Simulation summary

1. LaAuAl3 [I4mm]: r2SCAN density of states within about 0.4 eV of the Fermi energy 0.257 states/eV per atom
2. Li4Au2SiSn [R3m, no. 160], neutral gold-site vacancy (V_Au) (11-fold site), 32-atom supercell: AM05 density of states within about 0.4 eV of the Fermi energy 0.267 states/eV per atom
3. Mg2Cd4S3Se3 [P-3m1, no. 164], neutral cadmium-on-magnesium antisite defect (Cd_Mg), 36-atom supercell: PBE (remark: doubtful: the average over energy may be far from the value at the Fermi level itself, and can even change the other way) density of states within about 0.4 eV of the Fermi energy 0.085 states/eV per atom
4. Nb2Ta3HfN6 [Cm, no. 8]: PBE density of states within about 0.4 eV of the Fermi energy 0.314 states/eV per atom
5. Li3Sb [Pm-3m, no. 221], neutral lithium-site vacancy (V_Li) (site 1 of 2), 32-atom supercell: PBEsol density of states within about 0.4 eV of the Fermi energy 0.425 states/eV per atom
6. Ag5Zn3 [Amm2, no. 38]: vdW-DF-C09 density of states within about 0.4 eV of the Fermi energy 0.265 states/eV per atom
7. CuO, substitutional bismuth on the copper site (Bi_Cu) in a sheet, Bi doping level: 5.56%: PBEsol density of states within about 0.4 eV of the Fermi energy 0.410 states/eV per atom
8. PdPtSi2 [Pmn2_1, no. 31], substitutional zinc on the platinum site (Zn_Pt), Zn doping level: 25%: PBEsol density of states within about 0.4 eV of the Fermi energy 0.291 states/eV per atom
9. Sn7La3 [Cmmm, no. 65]: LAK density of states within about 0.4 eV of the Fermi energy 0.476 states/eV per atom
10. C15 Cu2Mg, substitutional platinum on the copper site (Pt_Cu), substitution level 1/16: RPBE density of states within about 0.4 eV of the Fermi energy 0.369 states/eV per atom
11. Nb3S4 [P6_3/m, no. 176]: LDA density of states within about 0.4 eV of the Fermi energy 0.450 states/eV per atom
12. Nb3TaPN3 [Pm, no. 6], neutral hydrogen in an interstitial position (H_i), 32-atom supercell: r2SCAN (remark: doubtful: the average over energy may be far from the value at the Fermi level itself, and can even change the other way) density of states within about 0.4 eV of the Fermi energy 0.123 states/eV per atom